{"compound": "C16H14CoN4O2S2", "space_group": "P-1", "method": "r2SCAN+rVV10", "electron mass (at 12° from [1−11]) [m_e]": 7.0, "electron mass (at 34° from [10−1]) [m_e]": 23, "electron mass (at 16° from [111]) [m_e]": 48}
{"compound": "KTl2F3", "space_group": "Immm", "method": "r²SCAN", "electron mass (along a) [m_e]": 0.38, "electron mass (along b) [m_e]": 0.50, "electron mass (along c) [m_e]": 1.1}
{"compound": "Na2CaHfH8", "space_group": "I-4", "method": "r²SCAN", "electron mass (in the ab plane) [m_e]": 0.71, "electron mass (along c) [m_e]": 2.2}
{"compound": "K2MnCl4F2", "space_group": "C2/m", "method": "r2SCAN+U", "electron mass (along b) [m_e]": 5.7, "electron mass (along c) [m_e]": 5.7}
{"compound": "Li2Mg2Si4O11", "space_group": "P-1", "method": "r²SCAN", "electron mass (at 6° from a) [m_e]": 0.47, "electron mass (at 17° from [01−1]) [m_e]": 0.49, "electron mass (at 18° from [111]) [m_e]": 0.55}
{"compound": "K2CuH2F8", "space_group": "P21/c", "method": "r²SCAN", "electron mass (along a) [m_e]": 19}
{"compound": "C8H10N4NiO6S2", "space_group": "P-1", "method": "r2SCAN+rVV10", "electron mass (at 17° from c) [m_e]": 10, "electron mass (at 15° from [1−10]) [m_e]": 18}
{"compound": "BaY2O4", "space_group": "Pnma", "method": "r²SCAN", "electron mass (along b) [m_e]": 0.40, "electron mass (along c) [m_e]": 0.92, "electron mass (along a) [m_e]": 1.2}
{"compound": "MoS2", "space_group": "P-6m2", "method": "r2SCAN+rVV10", "electron mass (in the ab plane) [m_e]": 0.50, "electron mass (along c) [m_e]": 6.5, "expt.": "MoS2 (P63/mmc): electron mass 0.85 m_e (approximate, electron-doped surface layer, density of order 1e13 cm-2, ARPES)"}
{"compound": "C15H16N2OS", "space_group": "P21", "method": "r2SCAN+rVV10", "electron mass (along b) [m_e]": 7.9, "electron mass (at 11° from the normal to the bc plane) [m_e]": 12, "electron mass (at 11° from c) [m_e]": 15}
{"compound": "CsBaAsSe4", "space_group": "P21/m", "method": "r2SCAN+rVV10", "electron mass (along b) [m_e]": 0.39, "electron mass (at 15° from c) [m_e]": 0.87, "electron mass (at 15° from the normal to the bc plane) [m_e]": 1.4}
{"compound": "SrAcAgS3", "space_group": "Cmcm", "method": "r2SCAN+rVV10", "electron mass (along a) [m_e]": 0.49, "electron mass (along b) [m_e]": 1.3, "electron mass (along c) [m_e]": 1.3}
{"compound": "Tl2HgF8", "space_group": "C2/m", "method": "r²SCAN", "electron mass (at 2° from [10−1]) [m_e]": 0.34, "electron mass (along b) [m_e]": 0.41, "electron mass (at 25° from the normal to the ab plane) [m_e]": 0.48}
{"compound": "CrAmO6", "space_group": "C2", "method": "r2SCAN+rVV10", "electron mass (at 6° from [10−1]) [m_e]": 2.2, "electron mass (at 5° from [101]) [m_e]": 5.2}
{"compound": "NaAgMnCl6", "space_group": "C2", "method": "r2SCAN+U+rVV10", "electron mass (along b) [m_e]": 7.2}
{"compound": "CeAmZr2O7", "space_group": "Imma", "method": "r2SCAN+U", "electron mass (along b) [m_e]": 10, "electron mass (along a) [m_e]": 30, "electron mass (along c) [m_e]": 37}
{"compound": "C12H20CuN12Na2O18", "space_group": "P-1", "method": "r2SCAN+rVV10", "electron mass (along a) [m_e]": 24}
{"compound": "Na3GaCr2S6", "space_group": "C2/m", "method": "r²SCAN", "electron mass (at 5° from a) [m_e]": 3.3, "electron mass (along b) [m_e]": 3.9, "electron mass (at 5° from the normal to the ab plane) [m_e]": 5.8}
{"compound": "LaOsO5", "space_group": "C2/c", "method": "r²SCAN", "electron mass (normal to the bc plane) [m_e]": 1.3, "electron mass (along b) [m_e]": 2.9, "electron mass (along c) [m_e]": 5.7}
{"compound": "Ce3CuS6", "space_group": "Cmc21", "method": "r²SCAN", "electron mass (along a) [m_e]": 11, "electron mass (along b) [m_e]": 42}
{"compound": "Na2LiBiMg2O6", "space_group": "C2/m", "method": "r²SCAN", "electron mass (normal to the bc plane) [m_e]": 0.48, "electron mass (along b) [m_e]": 0.50, "electron mass (along c) [m_e]": 0.73}
{"compound": "RbLa(CO3)2", "space_group": "C2/c", "method": "r²SCAN", "electron mass (at 10° from the normal to the bc plane) [m_e]": 1.6, "electron mass (along b) [m_e]": 2.3, "electron mass (at 10° from c) [m_e]": 12}
{"compound": "LiMnP2O7", "space_group": "C2", "method": "r2SCAN+U", "electron mass (at 25° from the normal to the ab plane) [m_e]": 0.58, "electron mass (along b) [m_e]": 0.78}
{"compound": "Tm6WO12", "space_group": "R-3", "method": "r²SCAN", "electron mass (in the ab plane) [m_e]": 11, "electron mass (along c) [m_e]": 4.0}